First-principles data

Calculations on YAgSn [P6$_3$mc] with phonons alone in PBEsol, at 300 K yield an electron mean free path at 300 K of 26.7 nm. Calculations on TaVP [Pnma] with the Boltzmann equation for a metal (on r²SCAN's electron-phonon coupling, with PBEsol's spin-orbit correction) yield an electron mean free path at 300 K of 3.3 nm, a phonon-limited electrical resistivity at 300 K of 38.84 uOhm cm, a r2SCAN resistivity of a square wire of width 8 nm at 300 K, including any spin-orbit correction of 38.3 uOhm cm, an electron transport relaxation time τ$_{tr}$ at 300 K (Drude model, r2SCAN, incl. any SOC correction) of 7.3 fs, a ratio of worst-direction to best-direction resistivity in r2SCAN, after any SOC correction of 1.63 and a phonon-limited resistivity at 300 K along the most conductive direction (r2SCAN, with any spin-orbit correction) of 28.88 uOhm cm. Calculations on Zr2BC [Cmcm] with phonons alone in r²SCAN, at 300 K yield an electron mean free path at 300 K of 6.7 nm and a phonon-limited electrical resistivity at 300 K of 27.33 uOhm cm. With phonons alone in r²SCAN, at 300 K, we obtain for Y$_5$AlS$_4$ [I4/m] an electron mean free path at 300 K of 8.6 nm and a phonon-limited electrical resistivity at 300 K of 27.54 uOhm cm.